First-principles data

| crystal | space group | case | theory | result | measured |
|---|---|---|---|---|---|
| Al4AsP3 | Amm2 | - | r2SCAN+rVV10 | calculated density 2.73 g/cm^3; energy relative to competing phases 5 meV atom⁻¹; energy of cohesion 4.28 eV/atom | - |
| InZrS3 | P-31m | - | r2SCAN+rVV10 | calculated density 3.91 g/cm^3; energy relative to competing phases 83 meV atom⁻¹; energy of cohesion 4.85 eV/atom | - |
| KCo2P2 | I4/mmm | - | DFT-r2SCAN | bulk modulus 62 GPa | - |
| Ag3Sn | I4/mmm | - | r2SCAN+rVV10 | Drude plasma frequency for E ∥ a 7.30 eV; unscreened plasma frequency along b 7.30 eV; plasma frequency along the c axis 6.54 eV; highest Drude plasma frequency along any direction 7.30 eV | - |
| hexagonal digallium trisulfide | - | - | DFT-r2SCAN | calculated density 3.56 g/cm^3; energy of cohesion 3.72 eV/atom | Ga2S3 (Cc): cohesive energy = 3.92 eV per atom (heats of formation); Ga2S3 (hexagonal): density = 3.7 g/cm³ |
| CuAl3Sb2Te2 | P-4m2 | - | DFT-r2SCAN | shear modulus G 29 GPa; Young's modulus 75 GPa | - |
| VO2(M1) | P21/c | temperature: 300 | r2SCAN+U | Γ_4ph/Γ_total of heat-carrying phonons at 300 K (r2SCAN+U, BTE) 9.3 %; thermal-conductivity-weighted median phonon mean free path Λ50 at 300 K (Boltzmann transport, r2SCAN with Hubbard U) 5.2 nm | - |
| KCaVO4 | P21/c | - | DFT-HSE06 | net magnetization 0.00 Bohr magnetons per atom | - |
| (211)-oriented Pr2BC2 surface | I4/mmm | - | DFT-r2SCAN | vacuum work function 2.36 eV | - |
| Cd2SbAs | Pca21 | temperature: 300 | Boltzmann equation in r2SCAN+rVV10 | lattice thermal conductivity (κxx + κyy + κzz)/3 at 300 K (r2SCAN, BTE) 1.10 W/(m·K); lattice thermal conductivity along the least conductive direction at 300 K (BTE, r2SCAN) 1.00 W/(m·K); κph anisotropy ratio (max/min, 300 K, r2SCAN-BTE) 1.28; r2SCAN BTE mode-averaged phonon linewidth normalized by frequency at 300 K 4.06 %; relative coherence contribution to the lattice thermal conductivity at 300 K (BTE, r2SCAN) 11.80 % | - |
| NaSnN | R3m | - | HSE06+D3 | E_f -0.17 eV/atom | - |
| BaPb4O5 | P4/n | - | HSEsol | E_f -1.38 eV/atom | - |